Formula & Space group & Case & Method & Remark & Surface energy [J m-2] \\
\hline
Mg3In2Sn3As8(211) slab & P-42m, no. 111 & - & r2SCAN+rVV10 & - & 0.8 \\
pyrochlore Y2Ge2O7(110) slab & Fd-3m, no. 227 & - & DFT-r2SCAN & may be polar & 1.7 \\
D019 YAl3(10-11) slab & - & - & DFT-r2SCAN & - & 1.4 \\
HfSe(10-11) slab & P-6m2, no. 187 & - & DFT-r2SCAN & - & 1.4 \\
Cd2Pb3Bi(114) slab & I41/amd, no. 141 & - & DFT-r2SCAN & - & 0.3 \\
Ca3Ag8PtV16O48(100) slab & P4, no. 75 & - & DFT-r2SCAN & - & 0.7 \\
NiHf4Te3 & P4/nmm & (001) surface, no spin & r2SCAN+rVV10 & - & 0.2 \\
Ta3AuC2(0001) slab & P-3m1, no. 164 & - & DFT-r2SCAN & - & 1.1 \\
Cd3TeSe2(11-20) slab & P3m1, no. 156 & - & r2SCAN+rVV10 & - & 0.4 \\
ScCo2Si2 & I4/mmm & (104) surface, no spin & DFT-r2SCAN & - & 2.1 \\
TiSi2N4(4-3-11) slab & R-3, no. 148 & - & DFT-r2SCAN & - & 2.1 \\
ZnAl3GeN5(10-2) slab & P21, no. 4 & - & DFT-r2SCAN & - & 2.0 \\